Relaxed structures from a DFT study of the ligand transfer F* + BCl3 → Cl* + BFCl2, which hands Cl to a top Sn atom (originally bonded to 5 O and 1 F) on fluorinated rutile SnO2(110), with 9.3 F per nm²

They can include metastable forms and reference structures, such as a clean host or a free molecule. Learned potentials proposed many of the starting structures, and made any amorphous part.

A slab (BCl3F24O84Sn48), relaxed in r2SCAN+rVV10 with the first 78 atoms held:
160
Lattice="11.7086 0 0 4.0184 10.9974 0 0 0 30" pbc="T T F"
F 2.622 1.834 6.001
F 5.241 3.667 6.001
F 7.865 5.499 6.001
F 10.487 7.33 6.001
F 13.108 9.16 6
F 4.019 10.996 6
F 7.162 0.92 6.77
F 9.783 2.751 6.77
F 12.404 4.586 6.769
F 3.317 6.419 6.77
F 5.939 8.251 6.77
F 8.559 10.085 6.769
Sn 11.705 0.003 7.896
Sn 2.618 1.837 7.897
Sn 5.239 3.67 7.898
Sn 7.86 5.502 7.898
Sn 10.481 7.336 7.897
Sn 13.102 9.168 7.897
O 9.626 0.187 8.003
O 4.697 1.655 8.011
O 12.247 2.02 8.004
O 7.318 3.487 8.01
O 3.159 3.853 8.006
O 9.939 5.321 8.011
O 5.781 5.686 8.006
O 12.56 7.154 8.012
O 8.402 7.519 8.005
O 3.473 8.987 8.01
O 11.023 9.352 8.005
O 6.094 10.82 8.011
Sn 5.851 0.004 8.1
Sn 8.472 1.837 8.101
Sn 11.093 3.67 8.098
Sn 13.714 5.503 8.1
Sn 4.627 7.336 8.1
Sn 7.248 9.169 8.099
O 7.161 0.921 9.353
O 9.782 2.755 9.352
O 12.402 4.587 9.352
O 3.316 6.42 9.352
O 5.937 8.254 9.352
O 8.558 10.087 9.352
O 11.704 0.006 9.982
O 2.617 1.838 9.983
O 5.239 3.671 9.983
O 7.86 5.503 9.983
O 10.481 7.336 9.983
O 13.102 9.17 9.983
Sn 1.308 0.92 11.277
Sn 3.929 2.753 11.277
Sn 6.55 4.586 11.278
Sn 9.171 6.419 11.278
Sn 11.792 8.252 11.277
Sn 14.413 10.085 11.277
O 9.217 0.772 11.363
Sn 7.162 0.921 11.416
O 5.106 1.071 11.364
O 11.839 2.604 11.364
Sn 9.783 2.753 11.415
O 7.727 2.903 11.363
O 2.751 4.437 11.364
Sn 12.404 4.586 11.414
O 10.348 4.736 11.364
O 5.373 6.27 11.362
Sn 3.317 6.42 11.415
O 12.969 6.569 11.362
O 7.994 8.103 11.363
Sn 5.938 8.252 11.415
O 3.882 8.402 11.363
O 10.614 9.936 11.362
Sn 8.559 10.085 11.415
O 6.503 10.235 11.362
O 11.706 0.004 12.594
O 2.618 1.837 12.595
O 5.239 3.671 12.595
O 7.86 5.504 12.595
O 10.482 7.336 12.595
O 13.102 9.169 12.594
O 7.161 0.922 13.459
O 9.778 2.751 13.455
O 12.404 4.588 13.452
O 3.315 6.421 13.453
O 5.936 8.254 13.451
O 8.563 10.09 13.455
Sn 11.705 0.006 14.631
Sn 2.618 1.837 14.63
Sn 5.239 3.671 14.632
Sn 7.86 5.504 14.634
Sn 10.48 7.337 14.632
Sn 13.102 9.17 14.63
O 9.649 0.154 14.685
O 4.674 1.689 14.691
O 12.271 1.987 14.68
O 7.294 3.521 14.689
O 3.183 3.82 14.684
O 9.916 5.354 14.684
O 5.804 5.654 14.68
O 12.537 7.187 14.688
O 8.425 7.486 14.679
O 3.45 9.02 14.685
O 11.047 9.319 14.687
O 6.071 10.852 14.683
Sn 5.855 0.008 14.784
Sn 8.468 1.835 14.783
Sn 11.093 3.67 14.765
Sn 13.714 5.503 14.771
Sn 4.627 7.336 14.768
Sn 7.249 9.17 14.763
O 7.164 0.918 16.088
O 9.787 2.755 16.063
O 12.405 4.583 16.062
O 3.32 6.418 16.065
O 5.941 8.249 16.061
O 8.556 10.079 16.063
O 11.705 0.007 16.693
O 2.613 1.838 16.692
O 5.235 3.682 16.695
O 7.855 5.513 16.695
O 10.472 7.341 16.694
O 13.104 9.171 16.693
Sn 1.305 0.923 17.946
Sn 3.925 2.755 17.938
Sn 11.792 8.253 17.938
Sn 14.414 10.088 17.943
O 9.245 0.743 18.038
O 5.076 1.102 18.023
O 11.864 2.574 18.039
O 7.707 2.94 18.029
O 2.775 4.407 18.045
Sn 6.549 4.589 17.951
O 10.329 4.773 18.032
Sn 9.171 6.421 17.955
O 12.946 6.603 18.028
O 3.861 8.438 18.038
O 10.63 9.899 18.041
O 6.472 10.265 18.034
Sn 9.785 2.76 18.143
Sn 12.404 4.589 18.148
O 5.395 6.242 18.06
Sn 3.314 6.422 18.149
O 8.01 8.069 18.057
Sn 5.935 8.255 18.142
Sn 8.553 10.086 18.142
Sn 7.16 0.923 18.201
F 11.705 0.004 19.277
F 2.618 1.836 19.273
F 5.234 3.658 19.272
F 7.876 5.481 19.266
F 10.496 7.337 19.274
F 13.103 9.169 19.271
F 9.81 2.769 20.041
F 12.406 4.598 20.045
F 3.289 6.45 20.046
F 8.51 10.107 20.04
F 5.915 8.279 20.053
Cl 7.153 0.929 20.511
Cl 5.966 5.555 21.78
Cl 8.462 7.31 21.774
B 6.772 7.063 22.156
F 6.134 7.973 22.84
